| Crystal | Symmetry | System | Functional | Remark | Result | experimental value |
|---|---|---|---|---|---|---|
| gold | Fm3̄m, #225 | Ti replacing Au at the peak of the γ-surface path for a 1/6[112̄] displacement on (111) | PBEsol on r2SCAN geometries | not checked against measurements | segregation energy at the site closest to the fault plane (negative = bound) 0.112 eV; segregation energy at the lowest-energy site near the fault (negative = bound) 0.006 eV | - |
| vacuum-separated HfO₂ (110) slab containing 4 cation planes and constructed from the tetragonal structure (space group P42/nmc) | - | 3.6 × 3.6 × 5.2 Å cell setting, bare surfaces, lateral lattice parameters relaxed under symmetry constraints, areas from the unrelaxed slab | HSE06 on r2SCAN+rVV10 geometries | this method missed its lab check; keeps its phase only while its symmetry is held; the k-mesh can miss a band edge | ionisation potential from the bulk valence band maximum averaged over the two faces 9.19 eV | - |
| indium gallium zinc oxide | R3m, #160 | Ti(Ga), ordered structure, +1 charge state | GGA-PBEsol | its small supercell probably lowers the symmetry | smallest eigenvalue of the on-site force-constant matrix of Ti 18.7 eV/Å²; on-site force constant of Ti along the intermediate principal axis 30.1 eV/Å²; maximum principal value of the onsite force-constant tensor Φii of the titanium atom 30.1 eV/Å² | - |
| IrO2 | P42/mnm | neutral Ir vacancy, removed Ir referred to the pure element | r²SCAN | not checked against measurements | energy of formation 3.9 eV | - |
| gaseous AlMe2(OSiMe3) | - | name: dimethyl(trimethylsiloxo)aluminium | r2SCAN-D4//ωB97X-D3(BJ) | not checked against measurements | first vertical ionization energy 8.79 eV; adiabatic ionization energy 8.63 eV | - |
| 180° DW on (112̄0) in wurtzite-type MgTe | - | polarity boundary, armchair orientation | r2SCAN+rVV10 | - | mean Mg bond length in the bulk-like region of a domain 2.789 Å; d_mean(Mg) at the domain wall 2.789 Å; mean bond length lav of Mg at the top of the barrier to domain-wall motion 2.779 Å | - |
| silicon (100) surface, 2×1 dimer reconstruction, with one hydrogen atom on each dimer atom | - | tricarbonyl(cycloheptatriene)molybdenum adsorbed, lateral cell area: 1.18 nm² | transition-state theory on rev-vdW-DF2//r2SCAN+rVV10 | not checked against measurements | decadic logarithm of the molecular desorption rate constant in s⁻¹ at 150 °C 12.9 | - |
| proton bound to O at the 180° domain wall on (100) in tetragonal PbTiO3 | - | a, b lattice-matched to SrTiO₃, defect charge +1 e, position (0.5, 0.5, 0) in fractions of the non-polar parent unit cell, 1 defect/65 Å² of domain wall | r2SCAN+rVV10 | not checked against measurements; uncorrected for its images' field, which can attract the wall | defect–domain-wall binding energy (positive = attractive) 0.170 eV; absolute value of the defect energy difference between the two domains 0.001 eV | - |
| rutile stannic oxide | P4₂/mnm, #136 | Na(Sn), -3 charge state, 1 × 10²⁰ defects per cm³, excluding scattering by free carriers, isotropic average | HSE06 (partly with r2SCAN force constants) + T-matrix and Boltzmann transport | the same calculation in r2SCAN missed its lab check on dopants that give free carriers; the defect's scattering is probably a little low; the change in the bonds probably reaches beyond the atoms calculated | κ_lat at 300 K with the defect modeled as a pure force-constant perturbation 30.8 W m-1 K-1 | - |
| hydrogen diffusion from below toward the Ir(111) surface | - | the most weakly bound atom of an adsorbed layer of 15.5 H atoms/nm² (9 per cell), with the others left on the surface, from its most stable site 2.15 to 4.3 Å deep to that up to 2.15 Å deep, no tunneling | BEEF-vdW + harmonic transition-state theory on rescaled rev-vdW-DF2 geometries and vibrations | not checked against measurements | lg(k/s⁻¹) at 200 °C 8.6; lg(k/s⁻¹) at 300 °C 9.2; lg(k/s⁻¹) at 400 °C 9.7 | - |
| splitting of chemisorbed MoF₄ into adsorbed MoF₃ and a fluorine adatom on Si-terminated Mo₅Si₃(110) | - | - | harmonic transition-state theory on RPBE//rev-vdW-DF2 | the saddle is mainly another motion than the bond's breaking; further bonds break past the saddle | log10 of the forward rate coefficient in s⁻¹ at 200 °C 10.4; log10 of the forward rate coefficient in s⁻¹ at 300 °C 10.7; log10 of the forward rate coefficient in s⁻¹ at 400 °C 11.0; log10 of the backward rate constant in site⁻¹ s⁻¹ at 300 °C and unit coverages 3.6 | - |
| 4H-silicon carbide | P6₃mc, #186 | Feᵢ, 4H polytype, neutral defect with 2 unpaired electrons | GGA-PBEsol | from a small supercell, whose images affect the defect strongly; rough, as its distortion may be an artifact of one k-point | separation between iron and its 3rd closest neighbouring silicon atom 2.26 Å; Fe–Si stretching force constant for the 3rd nearest Si atom 7.3 eV/Å²; Fe–Si distance (4th nearest Si atom) 2.28 Å; spring constant along the line from iron to the 4th closest silicon atom 4.3 eV/Å²; iron–silicon separation for the 5th to 6th closest neighbouring silicon atoms 2.31 Å; k_stretch(Fe–Si) for the 5th–6th nearest Si 4.8 eV/Å² | - |
| c-indium sesquioxide | - | Tc(In), lowest-energy structure taken separately for each charge | HSE | the supercell may bias an open shell's anisotropy; its two charges lie on unlike sites or axes; not checked against measurements | defect level E(+2/+1) − Ev, hydrostatic strain with ΔV/V₀ = -1.5% 1.227 eV; defect level E(+2/+1) − Ev, hydrostatic strain with ΔV/V₀ = +1.5% 1.267 eV; thermodynamic transition level +2/+1 above the valence band edge for -2% biaxial strain on (001), in the most stable defect orientation 1.209 eV; thermodynamic transition level +2/+1 above the valence band edge for +2% biaxial strain on (001), in the most stable defect orientation 1.270 eV; (+2/+1) charge transition level above the VBM at -1% strain under uniaxial stress along [110], most favorable defect orientation 1.234 eV; (+2/+1) charge transition level above the VBM at +1% strain under uniaxial stress along [110], most favorable defect orientation 1.245 eV | - |
| beta-Si3N4 | P63/m | Ge on Si's site next to a vacancy of Si, in its lowest form at each charge | DD-r2SCAN | the supercell may bias an open shell's anisotropy; not checked against measurements | lowest eigenvalue of the elastic dipole tensor in charge state -1, with the Fermi level at the VBM (positive for lattice expansion) -5.8 eV; middle principal elastic dipole moment at charge -1, Fermi level at VBM (sign convention: positive expands the crystal) 7.1 eV; maximum eigenvalue of the elastic dipole tensor Pij for q = -1 and EF = E_VBM (positive = expansive) 10.2 eV | - |
| diamond-cubic Ge | Fd-3m | Sb on Ge's site, in the growth that favours it most, with chemical potentials relative to the elements of 0 eV for Sb and 0 eV for Ge | r2SCAN with HSE06 band edges | an unsure finite-size correction; not checked against measurements | formation energy at the VBM for charge state +1 0.34 eV; formation energy at the VBM for charge state -1 2.53 eV; defect formation energy with EF halfway between the VBM and CBM 0.71 eV | - |
| decomposition of adsorbed Ru(PF₂)(PF₃) to adsorbed Ru(PF₃) and adsorbed PF₂ on the Ru(0001) surface | - | - | rev-vdW-DF2 | this method puts whole depositions too far uphill; a bond is so stretched that an adsorbate may be little more than its pieces; a ligand is bound by another atom than usual | reaction energy with each species adsorbed separately -0.07 eV | - |
| the gas-phase reaction BiH2(NEt2) → BiH3 + EtN=CHMe | - | - | transition-state theory on PBE0-D3(BJ) | not checked against measurements | lg(k∞/s⁻¹) at T = 200 °C -13.0; lg(k∞/s⁻¹) at T = 300 °C -8.3; lg(k∞/s⁻¹) at T = 400 °C -5.0 | - |
| α-cristobalite SiO2(101) with 4.9 single silanols per nm² | - | Si atom (in C4H11O3Si; bonded to 3 O, and to O of the surface) of the adsorbed product of the step O-Si(OEt)3* + H2O → O-Si(OH)(OEt)2* + EtOH (earlier: Si(OEt)4 binds at O-H and loses OEt as EtOH), coverage 0.61 per nm² | HSE06 ΔSCF on r2SCAN+rVV10 geometries | not checked against measurements; the product may have lower forms | core-level Si 2p3/2 binding-energy shift (relative to Si bonded to 4 O in gaseous Si(OEt)4) 0.94 eV | - |
| reaction Ni(acac)2(g) + 2 SiH4(g) → NiSi2(s) + 2 CH3C(O)CHCCH2(g) + 3 H2(g) + 2 H2O(g) | - | acac: acetylacetonate | RPBE//rev-vdW-DF2 | this method missed its lab check, putting depositions too far uphill | electronic energy change of the reaction, ΔE 1.71 eV; Gibbs reaction energy at 200 °C, all gases at 1 bar each -1.42 eV; Gibbs reaction energy at 300 °C, all gases at 1 bar each -2.03 eV; Gibbs reaction energy at 400 °C, all gases at 1 bar each -2.64 eV | - |
| the aqueous cleavage of the Si-O bond of Si(OSi(OH)3)2(OH)-OSi(OH)3 (a cluster model of SiO2) by HF with H3O⁺ | - | 3 further explicit waters, etchant at 1 mol/L, its parts already together, associative path | B3LYP-D4/C-PCM | this method missed its lab check | increase in Gibbs energy at 25 °C across the pair of points setting the barrier in ωB97M-V 56.3 kJ mol⁻¹ | - |
| one Al atom adsorbed on bare NiSi(010) (Pnma, b < a and b < c) | - | - | transition-state theory on rev-vdW-DF2 with r2SCAN+rVV10's prefactor | the same calculation in r2SCAN+rVV10 missed its lab check on barriers; probably depends on the cell's size; the thin slab distorts; the surface is metastable, as it has a lower form | k_hop,2 per path, second-easiest direction (T = 25 °C) 6.4e-07 s⁻¹; k_hop,2 per path, second-easiest direction (T = 100 °C) 0.0045 s⁻¹; k_hop,2 per path, second-easiest direction (T = 250 °C) 110 s⁻¹; k_hop,2 per path, second-easiest direction (T = 400 °C) 29000 s⁻¹ | - |
| rock-salt tin monophosphide | Fm3̄m, #225 | - | r²SCAN | - | cell length a 5.5516 Å | a = 5.536 Å (NaCl type, high-pressure phase quenched to ambient, powder X-ray diffraction) |
| disordered RuO2 layer on Ru(0001), with 3.8 OH per nm² (a model of ruthenium's native oxide) versus amorphous SiO2 with 4.1 OH per nm² | - | initial uptake of HfCl4 after the inhibitor aniline (100 Pa; a full layer wherever it stays), precursor partial pressure 10 Pa | transition-state theory on rev-vdW-DF2//r2SCAN+rVV10 (no better than guessing on published processes) | this method missed its lab check on sticking probabilities; first steps on ideal surfaces, not a film's selectivity; one patch of a glass that a learned potential made; the limits are for a further step that takes 1 s or no time; the slab has a lower form; this approach missed its lab check on selectivity; uptake on oxidised Ru is rough | lower bound on log₁₀(r_Ru,ox/r_SiO₂) for oxidized Ru at 150 °C -18.5; lower bound on log₁₀(r_Ru,ox/r_SiO₂) for oxidized Ru at 250 °C -15.9; lower bound on log₁₀(r_Ru,ox/r_SiO₂) for oxidized Ru at 350 °C -15.5; upper limit of lg(R_Ru,ox/R_SiO₂) at T = 150 °C -14.3; upper limit of lg(R_Ru,ox/R_SiO₂) at T = 250 °C -12.2; upper limit of lg(R_Ru,ox/R_SiO₂) at T = 350 °C -10.5 | - |
| the reaction Ta(NH)Cl5* → TaCl5* + NH* on N-terminated ε-TaN(10-11) | - | - | harmonic transition-state theory on RPBE//rev-vdW-DF2 | further bonds break past the saddle | log10 of the forward rate coefficient in s⁻¹ at 200 °C 2.1; log10 of the forward rate coefficient in s⁻¹ at 300 °C 4.2; log10 of the forward rate coefficient in s⁻¹ at 400 °C 5.6; log10 of the backward rate constant in site⁻¹ s⁻¹ at 300 °C and unit coverages -7.6 | - |